HSE06 hybrid DFT run on δ-Al3Ni2 (P-3m1), (11-20) surface, 4.0 Å film finished: work function φ = 4.58 eV
DFT-LDA run on Ge2 In3 Mg3 Ni1(101̄0) slab (P6̄2m, hexagonal), 18.8 Å film finished: work function φ = 4.17 eV
GGA-PBEsol run on Pt2 Sr1 Zr1, (110)-cut slab, about 10 Å thick (on the ordered crystal's own axes), with Ba for the outermost Sr finished: work function φ = 2.70 eV
r2SCAN meta-GGA run on AuSn (P4/mmm), (110) surface, 19.5 Å film finished: work function φ = 4.36 eV
r2SCAN meta-GGA run on In7 Mg2(0001) slab (P3̄1m, trigonal), 7.3 Å film (remark: doubtful: the k-mesh, or the interpolation on it, may be too coarse) finished: work function φ = 4.28 eV
GGA-PBEsol run on Cu1 O4 U1(001) slab (P2₁/c, monoclinic), 11.4 Å film finished: work function φ = 4.88 eV
HSE06 hybrid DFT run on In5 Ni1 Pd4(110) slab (P4/mmm, tetragonal), 4.5 Å film finished: work function φ = 4.45 eV
r2SCAN meta-GGA run on Hf1 Mg1 Zn1, (100)-cut slab, about 8 Å thick finished: work function φ = 3.52 eV